First-principles data

[r²SCAN] extra Si atom at an interstitial site near the SiO₂/Si₃N₄ interface, a-Si₃N₄, 2.4 Å from interface 1, neighbours 2 N + 1 O + 1 Si at q = +2, 2 N + 1 Si at q = -2 (remark: one site in one model; shallow levels aren't counted; includes a wider rearrangement of the stack; the defect moves or rebonds away from this site; its depth differs with its charge): stable charge state at the VBM of amorphous Si₃N₄ = 2 e, q at E_F = E_CBM of amorphous Si₃N₄ = -2 e